With GGA-PBEsol, we obtain for Cs2LiGaH4F2 (C2/m) ([001] axis strained uniaxially by +1%) a longest H–neighbour distance in the first coordination sphere of 1.724 angstrom and a mean ε_trans of -0.079 %.
With GGA-PBEsol, we obtain for ScCrH2 (Pmmm) (-1% uniaxial strain along [001]) a longest H–neighbour distance in the first coordination sphere of 1.977 angstrom and a mean ε_trans of 0.317 %.
With GGA-PBE, we obtain for H2YGaO4 (Pm) ((001) plane strained biaxially by -1%) a longest H–neighbour distance in the first coordination sphere of 1.024 angstrom and an ε_zz (z normal to the (001) plane) of 0.863 %.
Calculations on TiMoH (Amm2) ((001) plane strained biaxially by -2.4%) with GGA-PBEsol yield a longest H–neighbour distance in the first coordination sphere of 1.817 angstrom and an ε_zz (z normal to the (001) plane) of 1.983 %.
With GGA-PBE, we obtain for H2CoSeO5 (C2/c) (-3% biaxial strain in the (001) plane) a longest H–neighbour distance in the first coordination sphere of 1.004 angstrom and an ε_zz (z normal to the (001) plane) of 2.110 %.
With GGA-PBEsol, we obtain for Co2ZrSnH6 (Amm2) a longest H–neighbour distance in the first coordination sphere of 1.729 angstrom.
Calculations on Li6S2HI (C2) ((001) plane strained biaxially by -1.5%) with GGA-PBEsol yield a longest H–neighbour distance in the first coordination sphere of 1.838 angstrom and an ε_zz (z normal to the (001) plane) of 1.571 %.
With GGA-PBE, we obtain for LaOH (Fddd) (at 3 GPa) a longest H–neighbour distance in the first coordination sphere of 2.372 angstrom and a volume strain ε_V of -3.339 %.
Calculations on NaMgHBr2 (Pmmm) (at 0.5 GPa) with GGA-PBEsol yield a longest H–neighbour distance in the first coordination sphere of 1.846 angstrom and a volume strain ε_V of -1.515 %.
With GGA-PBEsol, we obtain for MgCdHF3 (Cmcm) ((001) plane strained biaxially by +1.5%) a longest H–neighbour distance in the first coordination sphere of 1.793 angstrom and an ε_zz (z normal to the (001) plane) of -1.552 %.
With GGA-PBEsol, we obtain for α-HGaO2 (Pnma) ([010] axis strained uniaxially by +1.5%) a longest H–neighbour distance in the first coordination sphere of 1.041 angstrom and a mean ε_trans of -0.369 %.
Calculations on monoclinic NaOH (P21/m) (-2% biaxial strain in the (001) plane) with GGA-PBEsol yield a longest H–neighbour distance in the first coordination sphere of 0.977 angstrom and an ε_zz (z normal to the (001) plane) of 0.996 %.
With r2SCAN meta-GGA, we obtain for manganite (HMnO2) (pressure: 8 GPa) a longest H–neighbour distance in the first coordination sphere of 1.030 angstrom and a volume strain ε_V of -5.801 %.
With GGA-PBEsol, we obtain for Li2ZnTiH8 (P-1) ([001] axis strained uniaxially by +3%) a longest H–neighbour distance in the first coordination sphere of 2.302 angstrom and a mean ε_trans of -0.323 %.
Calculations on Na2H2OSe (Pm) (at 12 GPa) with DFT-LDA yield a longest H–neighbour distance in the first coordination sphere of 1.504 angstrom and a volume strain ε_V of -23.66 %.
Calculations on TaVH (Cm) (-2% biaxial strain in the (001) plane) with GGA-PBEsol yield a longest H–neighbour distance in the first coordination sphere of 1.924 angstrom and an ε_zz (z normal to the (001) plane) of 2.617 %.